Calculated properties

Within r2SCAN+rVV10, a film of WTe2(001) on CuGaS2(101) (remark: this method failed a lab check: work of separation) is found to have a separation work of 0.26 J/m^2. Cd3Bi/a-HfO2 was studied in r²SCAN (remark: a learned potential made the glass), where its vacuum WF of the gate electrode with the dielectric removed equals 3.984 eV and its unrelaxed W_sep equals 0.549 J/m^2. Within HSE06, H in an interstitial site at the interface between TiN(111) and the Si(111) substrate (areal density 1.95 × 10¹⁴ cm⁻²) (remark: another sort of site lies lower; an idealized interface; the same calculation in r2SCAN failed its lab check) is found to have a ΔΦ_Bn (doped − undoped) of 0.10 eV. antimony substituting for silicon at the Al(001)/Si(001) interface (areal density 1.69 × 10¹⁴ cm⁻²) was studied in HSE06 (remark: a lone dopant may differ; an idealized interface; the same calculation in r2SCAN failed its lab check), where its barrier height for electrons (Φ_B,n) equals 0.68 eV and its φ_B,p equals 0.47 eV.